Simulation summary

| formula | space group | system | method | IP [eV] |
|---|---|---|---|---|
| InTeS2 (11-20) surface | R-3m | film 3.8 angstroms in thickness | hybrid DFT (HSE06) | 5.73 |